According to r2SCAN with HSE06's shift, a-SiAlMgSrO$_x$ (Si:Al:Mg:Sr = 57:16:16:11) (remark: a learned potential made the glass) has a computed Tauc-plot optical bandgap of 6.178 eV and a n(633 nm) of 1.557.
According to r2SCAN with HSE06's shift, amorphous Si68Ge20B12 oxide (remark: a learned potential made the glass) has a computed Tauc-plot optical bandgap of 6.632 eV and a n(633 nm) of 1.485.
At the r2SCAN with HSE06's shift level, amorphous boron aluminum oxide (Al/(B+Al) = 0.35) (remark: a learned potential made the glass) shows a computed Tauc-plot optical bandgap of 6.995 eV and a n(633 nm) of 1.518.
According to r2SCAN with HSE06's shift, a-TaTiZrSiO$_x$ (Ta:Ti:Zr:Si = 64:13:12:11) (remark: a learned potential made the glass) has a computed Tauc-plot optical bandgap of 4.494 eV and a n(633 nm) of 2.073.
According to r2SCAN with HSE06's shift, amorphous Zr72Zn28 oxide (remark: a learned potential made the glass) has a computed Tauc-plot optical bandgap of 5.120 eV and a n(633 nm) of 2.142.
At the r2SCAN with HSE06's shift level, a-Ge–P–Se (36 at.% Ge, 11 at.% P and 53 at.% Se) (remark: a learned potential made the glass; this method failed a lab check: Tauc gap, between like materials) shows a computed Tauc-plot optical bandgap of 1.201 eV.
According to r2SCAN with HSE06's shift, a-TaTiNbO$_x$ (Ta:Ti:Nb = 56:36:8) (remark: a learned potential made the glass) has a computed Tauc-plot optical bandgap of 4.267 eV and a n(633 nm) of 2.211.
At the r2SCAN with HSE06's shift level, amorphous Ge18Nb11La7Te64 oxide (remark: a learned potential made the glass) shows a computed Tauc-plot optical bandgap of 3.869 eV and a n(633 nm) of 2.088.
At the r2SCAN with HSE06's shift level, a-Si-B-O-N (cation ratio Si:B = 81:19, N/(N+O) = 0.07) (remark: a learned potential made the glass) shows a computed Tauc-plot optical bandgap of 6.883 eV and a n(633 nm) of 1.489.
At the r2SCAN with HSE06's shift level, amorphous titanium silicon oxide (Si/(Ti+Si) = 0.46) (remark: a learned potential made the glass) shows a computed Tauc-plot optical bandgap of 4.420 eV and a n(633 nm) of 1.875.
At the r2SCAN with HSE06's shift level, a-ZrTaAlO$_x$ (Zr:Ta:Al = 51:34:15) (remark: a learned potential made the glass) shows a computed Tauc-plot optical bandgap of 4.867 eV and a n(633 nm) of 2.082.
According to r2SCAN with HSE06's shift, a-Al-Si-Zr-O-N (cation ratio Al:Si:Zr = 67:24:9, N/(N+O) = 0.35) (remark: a learned potential made the glass) has a computed Tauc-plot optical bandgap of 4.142 eV and a n(633 nm) of 1.856.
According to r2SCAN with HSE06's shift, a-Si-B-Zr-O-N (cation ratio Si:B:Zr = 51:25:24, N/(N+O) = 0.24) (remark: a learned potential made the glass) has a computed Tauc-plot optical bandgap of 4.418 eV and a n(633 nm) of 1.791.
At the r2SCAN with HSE06's shift level, a-Si-Al-Zr-O-N (cation ratio Si:Al:Zr = 60:32:8, N/(N+O) = 0.51) (remark: a learned potential made the glass) shows a computed Tauc-plot optical bandgap of 3.985 eV and a n(633 nm) of 1.894.
According to r2SCAN with HSE06's shift, a-Ge–Sb–Se (17 at.% Ge, 8 at.% Sb and 75 at.% Se) (remark: a learned potential made the glass; this method failed a lab check: Tauc gap, between like materials) has a computed Tauc-plot optical bandgap of 1.662 eV.
At the r2SCAN with HSE06's shift level, a-HfAlTiO$_x$ (Hf:Al:Ti = 57:38:5) (remark: a learned potential made the glass) shows a computed Tauc-plot optical bandgap of 4.671 eV and a n(633 nm) of 1.970.